r2SCAN+D3(BJ) gives Bi2Te3 [No. 164] (+2% equibiaxial strain in (0001), other strain components zero) a mean electron effective mass of 0.14 electron masses. As measured, unstrained Bi2Te3 (tetradymite, R-3m) has an electron mass of 0.58 m_e (density-of-states).
PBEsol gives Hg4Sn4S2Te5Se [No. 10] a density of states within about 0.4 eV of the Fermi level of 0.344 states/eV per atom.
HSE06 predicts that SrAuO2 [No. 12] (-0.5% [010] uniaxial strain) has a calculated smallest direct gap of 3.071 eV, an energy relative to the unstrained cell of 0.227 meV/atom and a uniaxial stress, positive in tension of -0.752 GPa.
BEEF-vdW gives Mn5CoIn6 [No. 71] a density of states within about 0.4 eV of the Fermi level of 0.907 states/eV per atom, a spin polarisation near the Fermi level of -39.26 % and a largest spin moment on one atom of 2.927 μB.